First-principles data

Q: What does SCAN+rVV10 give for NbSrF6 (Fm-3m) (-3.6% uniaxial strain along [110])?
A: The near-Fermi-level density of states (DOS, window half-width ≈ 0.2 eV) is 1.776 states/eV per atom, the strain energy Es is 1.344 meV atom⁻¹ and the uniaxial stress (tension positive) is -0.524 GPa.

Q: What does GGA-PBEsol give for KO4Cl (P42/nmc) (remark: without LO-TO splitting)?
A: The highest-frequency Γ mode without LO–TO splitting is 1097 cm⁻¹.

Task: estimate the r²SCAN result for HgCd2BeMg2S6 (Pm).
Answer: ρ 4.160 g/cm^3, avg. NN distance rNN 2.357 Å, lattice parameter a 6.911 Å, length of lattice vector b 3.970 Å, c 9.825 Å and conventional unit cell angle β 90.44 degrees

Q: What does HSE give for NiFe3O6 (Cmmm) (-4.5% uniaxial strain along [001])?
A: The cell volume per atom is 10 Å³ per atom.

Q: What does HSE give for Cr3TiC2N2 (C2/m)?
A: The cell volume per atom is 8 Å³ per atom.

Q: What does mBJ give for Ba3As2S8 (P-3m1) (-0.75% biaxial strain in the (0001) plane)?
A: The directionally averaged hole effective mass (harmonic mean) is 0.901 m_0 and the median ħω of optical transitions is 6.919 eV.

Q: What does HSE give for SnHgAg2S2Se2 (C2) (remark: doubtful: it includes the strain energy of another functional's geometry)?
A: The energy relative to the ordered Fmm2 structure is 0.085 meV atom⁻¹.

Q: What does mBEEF give for NbAl3O7 (Pnma) (remark: doubtful: it includes the strain energy of another functional's geometry)?
A: The formation energy from the elements is -3.0 eV/atom.

Task: estimate the SOGGA result for Al7Cu2Pt5 (Cmmm) (-2.4% biaxial strain in the (001) plane).
Answer: cell volume per atom 14 Å³ per atom

Task: estimate the rev-vdW-DF2 result for ZnAg9 (Pmmm) (remark: doubtful: the k-mesh, or the interpolation on it, may be too coarse).
Answer: near-Fermi-level density of states (DOS, window half-width ≈ 0.2 eV) 0.280 states/eV per atom

Q: What does SevenNet-l3i5 (machine-learned potential) give for Zn5Hf3 (Pmmm)?
A: The lowest zone-center optical phonon frequency (negative if imaginary) is 58.00 cm⁻¹.

Q: What does GGA-PBEsol give for V2TaGe2 (P4/mbm) (+2% uniaxial strain along [100], other dimensions held)?
A: The near-Fermi-level density of states (DOS, window half-width ≈ 0.2 eV) is 0.837 states/eV per atom, the strain energy Es is 2.355 meV atom⁻¹ and the uniaxial stress (tension positive) is 3.937 GPa.